Calculated properties

Pt5Zn2Sn (space group Pbam) by r2SCAN => volume 15 Å³/atom
intermetallic La3Rh7Ir2 (space group R-3m) by r2SCAN => plasma frequency 3.27 eV, rms Fermi velocity 2.69 ×10⁵ m/s, resistivity times mean free path 13.6 ×10⁻¹⁶ Ω m², lowest plasma frequency 2.96 eV, highest plasma frequency 3.41 eV, resistivity times mean free path along best axis 12.8 ×10⁻¹⁶ Ω m²
Sc3Ru3AsP2 (space group P-62m) by HSE06 => calculated band gap 0.0 eV
Ta4Nb2Si3C3 (space group C2/c) by r2SCAN => plasma frequency 4.27 eV, rms Fermi velocity 5.75 ×10⁵ m/s, resistivity times mean free path 16.5 ×10⁻¹⁶ Ω m², lowest plasma frequency 3.89 eV, highest plasma frequency 4.92 eV, resistivity times mean free path along best axis 12.8 ×10⁻¹⁶ Ω m²